When a surface Cu atom (bonded to 8 Cu, and to N of the adsorbate; 0.1 Å above the adsorbate-free surface's top heavy atom) beside intact adsorbed NH3 on bare Cu(100) (coverage 0.99 per nm²) is calculated with r2SCAN+rVV10, the shortest Cu-Cu bond distance is 2.56 Å, the d_max(Cu–Cu) is 2.57 Å and the Cu–N bond length to the adsorbate is 2.07 Å. When the Mo/o-Hf0.5Zr0.5O2/Mo stack in short circuit ((001)-oriented Pca2_1 film, (110)-oriented metal) (8 cation planes thick, ordered alloy, bcc Mo strained to fit the film, single domain, polarization counted from cubic fluorite, with In in place of all the outermost cations and 1/2 O removed for each outermost cation at its top interface, polarized toward the top interface) is calculated with RPBE on r2SCAN+rVV10 geometries (remark: the same calculation in HSE06 missed its lab check; an interface reacted), the n-type SBH (polarization away from the interface) is 1.52 eV, the electron Schottky barrier height with polarization pointing toward the interface is 2.10 eV, the hole Schottky barrier height with polarization pointing away from the interface is 2.64 eV and the p-type Schottky barrier with polarisation pointing towards the interface is 2.07 eV. We ran DD-PBE0 on HSE06 geometries on Pd on a lattice site in diamond (carbon) (charge 0, spin 1, about C3v symmetry, nucleus: C with 4 C at 1.52 to 1.55 Å, 3.93 Å from the atom with the most spin, mean of 6 alike) and found that its A_iso(¹³C) is 17.9 MHz, its dipolar part of the ¹³C hyperfine interaction, (A∥ − A_iso)/2 is 1.91 MHz and its Voronoi spin population of the atom is 0.030 electrons. We ran optB88-vdW//rev-vdW-DF2 on the splitting of an acac ligand from adsorbed Ir(acac)3, giving adsorbed Ir(acac)2 and co-adsorbed acac, on the iridium (211) surface precovered with 5.5 NH per square nanometre (1.82 nm² cell, acac: acetylacetonate) (remark: the same calculation in rev-vdW-DF2 missed its lab check on clean surfaces' barriers; the layer rearranges into a higher form than its reference, and a lower one may exist; the search may have missed a lower arrangement of the layer; DFT didn't follow the whole path; the clean surface's value is doubtful; it binds differently on the clean surface) and found that its transition-state energy relative to that on the clean surface, both referenced to the gas phase is 2.50 eV. When the reaction La-O + H2 → La-H + H-O of one molecule with one La-O bond in LaAlO3 glass (at one typical 2.68 Å bond of the attacked LaO6 unit, leaving-group O attached to 1 Al and 3 La, its other bonds at 92°, 100° and 141° to this one) is calculated with r2SCAN+rVV10 (remark: barely checked against measurements; a learned potential made the glass; other bonds change too; probably about 0.2 eV too low, to judge by coupled cluster on molecules; the search is unsure in glasses with a metal; the attacked bond doesn't fully break), the relative TS energy ΔE_TS (w.r.t. the gas-phase reactant and guest-free glass) is 1.99 eV and the activation energy relative to the molecule's lowest-energy state next to the bond is 1.12 eV. When adsorbed HCl on tetragonal WSi2(112) (Si termination, 8.0 Cl/nm² preadsorbed) (1.24 nm² surface supercell) is calculated with rev-vdW-DF2 (remark: the surface itself rearranges; the layer rearranges into a lower form than its reference; the layer has a lower arrangement that the search missed; may include a further rebuilding of the surface), the q_Bader(ads) is -0.01 e, the work function change upon adsorption, ΔΦ is 0.11 eV and the largest harmonic frequency of the adsorbed species is 2739 cm-1. We ran harmonic transition-state theory on RPBE//rev-vdW-DF2 on CH3OH* → CH3* + OH* on Al-terminated Ni2Al3(10-11) and found that its log10 k_fwd (s⁻¹) at 200 °C is 5.3, its log10 k_fwd (s⁻¹) at 300 °C is 6.8, its log10 k_fwd (s⁻¹) at 400 °C is 7.9, its log10 of the reverse rate coefficient in s⁻¹ per surface site at 300 °C, for unit coverages of the reacting species is -13.7 and its log10 of the reactive uptake coefficient per gas-surface collision at T = 300 °C is -5.7. We ran r2SCAN+rVV10 on the reaction Si-O + HCl → Si-Cl + H-O of one molecule with one Si-O bond in densified amorphous SiO2 (at one 1.63 Å bond picked as typical, with the attacked Si bonded to 4 O, and the leaving O to 2 Si at an angle of 124° to the bond) (remark: the glass is a bond-switching model; the attacked bond doesn't fully break) and found that its zero-point energy correction to the transition-state energy relative to the free gas and the empty glass is 0.08 eV and its ΔE_ZPE for the reaction (starting from the free gas and the empty glass) is 0.17 eV. When an O atom (bonded to 2 In and 1 Ga; 3.75 Å from the defect) at interstitial H (charge -1; as H on metal; nearest metals In at 1.8 Å, In at 1.9 Å, Ga at 2.6 Å, Ga at 3.0 Å and Ga at 3.1 Å) in amorphous In-Ga oxide (In:Ga = 1:2) is calculated with HSE06 on r2SCAN geometries (remark: such values missed their lab check; a learned potential made the glass; usually not the lowest form at this charge; includes a lasting rearrangement of the glass), the ¹⁷O quadrupole coupling constant (C_Q) is 5.50 MHz. We ran rev-vdW-DF2 on Ru(C6H6)(chd) adsorbed on Al-terminated RuAl(100) precovered with 22.3 Ru per nm² (1.61 nm² cell, chd: 1,3-cyclohexadiene) (remark: this method missed its lab check on clean surfaces; the surface itself rearranges; an adsorbate's ring lies on the surface, and has nearly left its metal; it may split as it lands; the search may have missed a lower arrangement of the layer) and found that its E_ad (negative = bound) is -6.86 eV. We ran PBEsol on hafnium atoms randomly occupying rhodium lattice sites in rhodium (Rh) [#225] (2.9 for every 100 atomic sites of the perfect crystal) and found that its closest Hf···Hf contact is 2.94 Å, its shortest Hf–Rh distance is 2.60 Å and its closest Rh···Rh contact is 2.59 Å. When vacancy-mediated Ge diffusion in intermetallic ScAl [#221] (from substitutional Ge on the Sc sublattice plus an Sc vacancy, the most stable pair having Ge on an Al site) is calculated with RPBE on r2SCAN geometries (remark: not checked against measurements; an upper bound; activation energies built on it missed their lab check), the 3D migration barrier is 1.18 eV and the maximum saddle-point energy of the dopant-moving jumps, with the lowest dopant–vacancy pair as zero is 0.89 eV. We ran RPBE//rev-vdW-DF2 on the reaction Ti(CH3CH(CH3)O)2* → Ti(CH3CH(CH3)O)* + CH3CH(CH3)O* on Si/Ti-terminated C54-TiSi2(131) (axes a < b < c) (remark: this method puts whole depositions too far uphill) and found that its reaction energy at infinite separation of the adsorbed species is 0.82 eV. When Cd on Si's site in beta-Si3N4 [P63/m] (charge -2, no free-carrier scattering, 1e20 defects/cm³) is calculated with HSE06 (partly with r2SCAN force constants) + T-matrix and Boltzmann transport (remark: the same calculation in r2SCAN missed its lab check on dopants that give free carriers; the defect's scattering is probably a little low; this method makes the pure crystal's conductivity far too high), the average rate of phonon scattering by defects at 2 THz from bond-stiffness changes alone is 2.5 ns⁻¹, the average rate of phonon scattering by defects at 3 THz from bond-stiffness changes alone is 41 ns⁻¹, the average rate of phonon scattering by defects at 4 THz from bond-stiffness changes alone is 100 ns⁻¹, the average rate of phonon scattering by defects at 6 THz from bond-stiffness changes alone is 300 ns⁻¹, the average rate of phonon scattering by defects at 8 THz from bond-stiffness changes alone is 200 ns⁻¹ and the average rate of phonon scattering by defects at 12 THz from bond-stiffness changes alone is 150 ns⁻¹. We ran r2SCAN with half a core hole on an O atom (neighbours Zn at 1.93 Å (which has 4 O), Zn at 1.95 Å (4 O), Zn at 1.98 Å (4 O), In at 2.29 Å (6 O)) in amorphous In-Zn-O with In:Zn = 1:1 (defect-free quenched configuration #5, spectral broadening 1 eV, measured ZnO peak used as the energy calibration standard) (remark: such values missed their lab check; a learned potential made the glass) and found that its onset energy of the oxygen K-edge NEXAFS spectrum at the 0.25 Mb level is 531.68 eV, its centroid energy of the O K-edge absorption spectrum between 528 and 548 eV is 538.98 eV, its O K-edge XAS peak position (1st of 4 peaks) is 534.4 eV, its photon energy of O K-edge absorption peak 2 of 4 is 537.2 eV, its O K-edge XAS peak energy E_peak (3rd of 4) is 542.1 eV and its O K-edge XANES peak energy (peak 4 of 4) is 545.2 eV. When gaseous Ni(CO)3(PF3) (name: tricarbonyl(trifluorophosphine)nickel) is calculated with binary-encounter-Bethe (BEB) theory on G0W0 levels//ωB97X-D3(BJ) (remark: not checked against measurements), the peak value of the total electron ionisation cross-section Q_ion is 18.4 Å² and the electron impact energy at maximum σ_ion is 108 eV. When the bimolecular gas-phase exchange Hf(CH3O)4 + GeH4 → HfH(CH3O)3 + GeH3OCH3 is calculated with collision-limit rate theory on r2SCAN-D4//ωB97X-D3(BJ) (remark: not checked against measurements; no saddle was found, and the real rate may be far lower), the upper-bound log₁₀[k_∞(100 °C)/(cm³ molec⁻¹ s⁻¹)] is -27.9, the upper-bound log₁₀[k_∞(200 °C)/(cm³ molec⁻¹ s⁻¹)] is -23.5, the upper-bound log₁₀[k_∞(300 °C)/(cm³ molec⁻¹ s⁻¹)] is -20.6 and the upper-bound log₁₀[k_∞(400 °C)/(cm³ molec⁻¹ s⁻¹)] is -18.5. We ran HISS on C_Si near the 4H-SiC(0001)/Al2O3 interface (3.4 Å into the 4H-SiC from interface 1, the Si face, (0001), of 4H-SiC against Al2O3, at a site bonded to 4 C, Fermi level at the VBM of 4H-SiC, against graphite and Si) (remark: one site in one model; not checked against measurements) and found that its formation energy of the defect with charge q = +1 is 4.29 eV, its formation energy of the defect with charge q = 0 is 4.29 eV, its formation energy of the defect with charge q = -1 is 8.32 eV and its formation energy of the defect with charge q = -2 is 11.96 eV. When an O atom (bonded to C) of intact adsorbed CO on clean Ge(100)-p(2×2) surface with asymmetric dimers (areal coverage of 0.78 per square nanometer) is calculated with r2SCAN on r2SCAN+rVV10 geometries, the ground-state q_Bader(O) is -1.09 e. We ran r2SCAN on HSE06 geometries on Mn on Al's site in wurtzite AlN [P63mc] (charge -1, spin 5/2, about C3v symmetry, nucleus: N with 3 Al at 1.84 to 1.85 Å and 1 Mn at 2.06 Å, 2.06 Å from the atom with the most spin, mean of 3 alike) (remark: in a test radical the isotropic part was over 25% off the all-electron value) and found that its ¹⁴N isotropic hyperfine coupling constant is 1.61 MHz and its ¹⁴N dipolar HFCC A_dip (A∥ = A_iso + 2A_dip) is 0.27 MHz. When an ordered monolayer of the carboxylic acid C9H18O2 (R-COOH → RCOO* + ½ H2, R = octyl) on (0001) face of bare titanium (coverage 4.49 molecules nm⁻², 1 per surface cell) is calculated with optB88-vdW on rev-vdW-DF2 geometries (remark: not checked against measurements; r2SCAN+rVV10's magnetism here may be an artefact; a carboxylate has bent over, and binds through its carbon too; without spin, though the layer may be magnetic), the monolayer formation energy per molecule from the uncoated substrate and the vapor (negative values favorable) is -5.87 eV. When a Hf atom (bonded to 5 O at 1.94 to 2.16 Å; 2.3 Å from the defect's centre; 1.0 Å into the orthorhombic Hf0.5Zr0.5O2 from the interface) at an O vacancy (charge +2; 0.6 Å into the amorphous SiO2 from the interface) in a stack of orthorhombic Hf0.5Zr0.5O2(100) on amorphous SiO2 is calculated with PBEsol ΔSCF on HSE06 geometries (remark: atoms' shifts narrowly missed their lab check; one small model of the interface; the alloy is an ordered stand-in; includes a wider rearrangement of the stack; atoms move off their sites; the frozen core made Hf's shifts 21% too large in test molecules), the Hf 4f core-level shift from the average line within undefected orthorhombic-phase Hf0.5Zr0.5O2 is 0.61 eV, the initial-state contribution to the Hf 4f core-level shift, referenced to the mean line in defect-free orthorhombic Hf0.5Zr0.5O2 is 0.40 eV and the Hf 4f final-state shift relative to the mean line of the defect-free orthorhombic Hf0.5Zr0.5O2 interior is 0.21 eV. When an ordered monolayer of the phosphonic acid C4H11O3P (R-PO(OH)2 → RPO3H* + ½ H2, R = butyl) on bare WC(0001), ending in W (coverage 3.9 molecules nm⁻², 2 per surface cell) is calculated with rev-vdW-DF2 (remark: this kind of calculation missed its lab check; such tilts were far too large), the avg. tail tilt vs. surface normal is 46 deg. When the reaction IrCl(CO)3* → IrCl(CO)2* + CO* on Si-terminated IrSi(011) (axes b < a < c) precovered with 3.8 N(CH3)2 per nm² (1.57 nm² surface supercell) is calculated with harmonic transition-state theory on optB88-vdW//rev-vdW-DF2 (remark: the same calculation in rev-vdW-DF2 missed its lab check on clean surfaces' barriers; the saddle has no imaginary mode on a rigid slab; any barrier to entering the layer is left out; may be too fast, as any rise to the separated fragments isn't counted), the log10 of the reactive sticking probability at 300 °C, assuming no blocking by the layer is 0.0. We ran r2SCAN+rVV10 on Hf0.5Zr0.5O2 (polar orthorhombic Pca2₁) doped with Tb on 6.25% of the cation sublattice and charge-balanced by vacancies on 1.56% of O sites (stress-free, one Hf15Zr15Tb2O63 SQS, most favourable unconstrained ferroelectric reversal path identified in a cell of 32 f.u.) (remark: 4f levels left out) and found that its cell volume per cation at the saddle point is 33.89 Å3 and its computed band gap E_g (at the transition state) is 4.17 eV. When the gas-phase proton-transfer reaction SiH2ClN(CH3)2 + HCl → SiHCl2N(CH3)2 + H2 is calculated with PBE0-D3(BJ)//ωB97X-D3(BJ), the H(products) − H(reactants) at 298 K is -86.6 kJ mol⁻¹. When an O atom (bonded to 2 In and 2 Ga; 2.52 Å from the defect) at an O vacancy holding one H (charge +1; as H on metal; the missing O was bonded to 1 In, 1 Ga and 1 Zn; nearest metals Ga at 1.7 Å, In at 2.0 Å, Zn at 3.2 Å, Ga at 3.2 Å and In at 3.7 Å) in amorphous In-Ga-Zn oxide (In:Ga:Zn = 3:2:1) is calculated with LAK on r2SCAN geometries (remark: such values missed their lab check; a learned potential made the glass; includes a lasting rearrangement of the glass; the sign means little, as η is near 1), the ¹⁷O quadrupole coupling constant (C_Q) is 2.40 MHz. When Li on Ga's site next to a vacancy of O in β-Ga2O3 [C2/m] (on the O site with 3 Ga neighbours at a mean 1.91 Å and the Ga site with 6 O neighbours at a mean 2.00 Å, net spin 1 μB at charge -1 and 0 μB at charge -2, in a metastable form at charge -2) is calculated with DD-r2SCAN + one-dimensional multiphonon theory with HSE06 coupling (remark: one charge is never the lowest (negative U); one vibration describes it poorly; such values missed their lab check badly, and real capture can be far faster), the electron-capture cross section of the -1 charge state at room temperature, direct multiphonon process is 9.6e-15 cm². When a Br atom (bonded to 3 Mo of the surface) of adsorbed atomic Br on bare Mo(110) (coverage 0.89 per nm²) is calculated with RPBE ΔSCF on r2SCAN+rVV10 geometries (remark: not checked against measurements), the Br 3d5/2 binding energy shift relative to Br bonded to H in gas-phase HBr (work function of the adsorbate-free surface added) is -3.17 eV. When AlH2(CH3)* → AlH2* + CH3* on Al-terminated NiAl(100) is calculated with r2SCAN+rVV10//rev-vdW-DF2 (remark: this method puts whole depositions too far uphill), the reaction energy at infinite separation of the adsorbed species is -0.02 eV. We ran RPBE//r2SCAN+rVV10 on the reaction Hf(NH3)* + 4 F* → Hf vacancy + HfF4(NH3)(g) at a top Hf atom (originally bonded to 6 F; already out on the surface, 6.3 Å from its lattice site) on fluorinated m-HfO2(-111) with 18.3 F/nm² (reconstructed surface, 1.31 nm² cell) (remark: not checked against measurements; the surface has many rebuilt forms, and lower ones may exist; the surface is metastable, as it has a lower form) and found that its ΔE_des of the etch product is 0.21 eV. We ran ωB97X-D3(BJ) on the bimolecular gas-phase exchange Mo(CH3)Cl3 + Al(CH3)3 → Mo(CH3)2Cl2 + Al(CH3)2Cl and found that its reaction entropy change ΔS at 298 K and a pressure of 1 bar is 8.9 J/(mol K) and its ZPE correction to ΔH_rxn is 0.3 kJ mol⁻¹.